r²SCAN run on Y2Co15Al2 [R-3m, No. 166] finished: per-atom electron population of the occupied Y(4d) states = 2.3, barycentre of the filled part of the Y 4d band referenced to the Fermi energy = -2.64 eV, per-atom electron population of the occupied Co(3d) states = 7.8, barycentre of the filled part of the Co 3d band referenced to the Fermi energy = -2.68 eV, per-atom electron population of the occupied Al(3p) states = 2.6, barycentre of the filled part of the Al 3p band referenced to the Fermi energy = -4.37 eV
r²SCAN run on LaMgZn2Ga2 [P-3m1, No. 164] finished: per-atom electron population of the occupied Ga(4s) states = 1.4, barycentre of the filled part of the Ga 4s band referenced to the Fermi energy = -6.49 eV, per-atom electron population of the occupied Ga(4p) states = 3.1, barycentre of the filled part of the Ga 4p band referenced to the Fermi energy = -2.39 eV